Computed values

Crystal, System, Method, Remark, In 1s BE shift (initial state only) vs. mean In BE of the defect-free film [eV], Initial-state ΔBE(In 1s) vs. the same atom without the defect [eV]
low-density amorphous InGaZnO4 (4.75 g/cm³), "In atom (bonded to 5 O; to 6 O without the defect; 3.00 Å from the defect) at interstitial H (charge -1; as a hydroxyl; nearest metals Ga at 2.4 Å, Zn at 2.5 Å, In at 2.5 Å, Zn at 3.0 Å and In at 3.0 Å)", r2SCAN meta-GGA, "not checked against measurements; a learned potential made the glass; it may ionize in a larger cell; metals trap two of the electrons, and in HSE06 such forms are almost never as stable as charge +1; without the cell's charged background, about 0.2 eV higher per unit of positive charge; with the core hole its sign may differ", 0.19, 0.08